rhombohedral Hg3ZnTe4 [No. 160], (11-20) facet, slab thickness = 6.8 Å
functional: GGA-PBEsol
electron affinity: 4.04 eV

orthorhombic Pb3SeTe2 [No. 59], (010) facet, slab thickness = 12.7 Å
functional: HSE
electron affinity: 3.33 eV

orthorhombic Sc2TiO5 [No. 63], (001) facet, slab thickness = 5.0 Å
functional: HSE
electron affinity: 1.33 eV

trigonal InGaAlAs3 [No. 156], (11-20) facet, slab thickness = 6.2 Å
functional: HSE
electron affinity: 4.54 eV

rhombohedral In5N2PAs2 [No. 160], (11-20) facet, slab thickness = 5.9 Å
functional: r2SCAN+SOC
electron affinity: 4.49 eV

cubic Cs2RbAsF6 [No. 225], (110) facet, slab thickness = 6.6 Å
functional: r2SCAN-L
electron affinity: 0.75 eV

InSiS3, 2D slab
functional: vdW-DF3-opt2
electron affinity: 4.66 eV

triclinic KC2N5H4O6 [No. 1], 2D slab, 2-layer slab
functional: HSE06+D3
remark: doubtful
electron affinity: 3.18 eV

tetragonal CdS [No. 136], (101) facet, slab thickness = 10.7 Å
functional: LDA
electron affinity: 4.68 eV
expt.: CdS (P63mc): electron affinity 4.5 eV (approximate value)

monoclinic Mg2HfO4 [No. 12], (100) facet, slab thickness = 15.8 Å
functional: r²SCAN
electron affinity: 2.01 eV

monoclinic Sn2GeSi2 [No. 12], (001) facet, H-passivated thin film, t = 11.5 Å
functional: LDA
electron affinity: 3.93 eV

monoclinic Rb2Se5 [No. 12], (010) facet, slab thickness = 21.2 Å
functional: r²SCAN
electron affinity: 3.44 eV

trigonal Ta2VO6 [No. 162], (11-20) facet, slab thickness = 5.2 Å
functional: HSE12s
electron affinity: 3.88 eV

InAl3AsSb3 [Cm], (010) surface, 10.8 Å film
functional: r²SCAN
electron affinity: 4.19 eV

trigonal MgZn2N2 [No. 164], (11-20) facet, slab thickness = 8.3 Å
functional: r²SCAN
electron affinity: 4.43 eV

RbHgF2Br [P21/m], (010) surface, 9.7 Å film
functional: LDA
electron affinity: 4.07 eV

trigonal Al2BPAs2 [No. 156], (11-20) facet, slab thickness = 5.6 Å
functional: HISS+SOC
electron affinity: 4.35 eV

WSTe [Imm2], sheet, 1 layer
functional: optB88-vdW
electron affinity: 3.81 eV

tetragonal MgZnO2 [No. 129], (100) facet, slab thickness = 7.5 Å
functional: HISS
electron affinity: 2.91 eV

monoclinic AgMnO2 [No. 12], (100) facet, slab thickness = 10.7 Å
functional: GGA-PBEsol
remark: not the ground state
electron affinity: 4.52 eV

orthorhombic CsKAgSb [No. 40], (110) facet, slab thickness = 5.1 Å
functional: r2SCAN+D3(BJ)
electron affinity: 1.86 eV

ZrSnS3Se [Cm], sheet, 1 layer
functional: r2SCAN+D3(BJ)
remark: doubtful
electron affinity: 6.18 eV

tetragonal In4AlP4As [No. 119], (100) facet, slab thickness = 8.3 Å
functional: GGA-PBEsol
electron affinity: 4.05 eV

orthorhombic K2TlBr3 [No. 71], (001) facet, slab thickness = 20.9 Å
functional: HSE12
electron affinity: 1.18 eV